First-principles data

r²SCAN predicts that the neutral Cu vacancy (VCu) (12-fold site) in Cu5AlP (#123) (28-atom cell) has a mean density of states in a window of roughly ±0.4 eV centred on E_F of 0.321 states/eV per atom.

HSE06 predicts that La2AsSe (#141) has a mean density of states in a window of roughly ±0.4 eV centred on E_F of 0.329 states/eV per atom.